Computed values

Compound	Symmetry	Theory	Result
Sc₆Ni₅	Immm, no. 71	DFT-r2SCAN	electrons per atom (filled shells, Sc 3d) 1.9; band centre from the Fermi level (filled shells, Sc 3d) -2.05 eV; electrons per atom (filled shells, Ni 3d) 8.9; band centre from the Fermi level (filled shells, Ni 3d) -2.24 eV
SrAlOsO6	P312	DFT-r2SCAN	nearest neighbours (Os–O) 1.88 Å; nearest neighbours (Al–O) 1.89 Å; nearest neighbours (Sr–O) 2.54 Å
Y₃Ga₂Sn₂	Immm, no. 71	DFT-r2SCAN	elastic constant (C44) 35.5 GPa; elastic constant (C55) 37.2 GPa; elastic constant (C66) 70.8 GPa
Rb2HgPuO6	C2/m	DFT-r2SCAN	volume 17.3 Å³ per atom